DFT (PBEsol) predicts that the (11-20) surface plane of CaZnPH (space group #166) (4.0 Å film) has a specific surface energy of 0.75 J m-2. DFT (PBEsol) gives the (101) surface plane of CsCo2S2 (space group #139) (3.6 Å film) a specific surface energy of 0.66 J m-2. DFT (r2SCAN) predicts that the (100) surface of CaNbIr2Al (space group I-4m2) (6.2 Å film) has a specific surface energy of 1.67 J m-2. r²SCAN+SOC gives the (110) surface plane of Nb5Pd4Au (space group #123) (5.9 Å film) (remark: doubtful: it includes the strain energy of another functional's geometry) a specific surface energy of 2.16 J m-2. DFT (r2SCAN) predicts that the (110) surface plane of La3Zn2Al (space group #123) (10.4 Å film) has a specific surface energy of 0.81 J m-2. MS-B86bl gives the (100) surface plane of SrRh2SiAs (space group #107) (6.2 Å film) (remark: doubtful: it includes the strain energy of another functional's geometry) a specific surface energy of 1.18 J m-2. DFT (r2SCAN) gives the (100) surface plane of Sr2TaO4 (space group #139) (4.0 Å film) a specific surface energy of 0.86 J m-2. DFT (PBEsol) predicts that the (100) surface of Y3Fe2B2N3 (space group I4/mmm) (6.8 Å film) has a specific surface energy of 2.42 J m-2. PET-MAD-S 1.6 (machine-learned potential) predicts that the (100) surface plane of Pt2AgZn2 (space group #127) (11.0 Å film) has a specific surface energy of 1.61 J m-2. HSE12 gives the (010) surface of YIr2B2 (space group Fddd) (6.9 Å film) (remark: doubtful: it includes the strain energy of another functional's geometry) a specific surface energy of 2.14 J m-2. hybrid DFT (HSE06) gives the (100) surface of CaRhAsF (space group P4/nmm) (10.0 Å film) (remark: doubtful: it includes the strain energy of another functional's geometry) a specific surface energy of 0.74 J m-2. DFT (r2SCAN) predicts that the (11-20) surface plane of LaPtAs (space group #187) (4.3 Å film) has a specific surface energy of 1.20 J m-2. DFT (r2SCAN) gives the (100) surface plane of Pt5Cu2Ga (space group #55) (13.4 Å film) a specific surface energy of 1.93 J m-2. MACE-MPA-0 (machine-learned potential) gives the (100) surface plane of RuPtNi2 (space group #119) (7.3 Å film) a specific surface energy of 2.27 J m-2. MACE-MPA-0 (machine-learned potential) gives the (100) surface of ScZr2Fe (space group Pnma) (9.4 Å film) a specific surface energy of 1.62 J m-2. DFT (PBEsol) predicts that the (001) surface of CaMg3Zn (space group P21/m) (7.8 Å film) has a specific surface energy of 0.71 J m-2.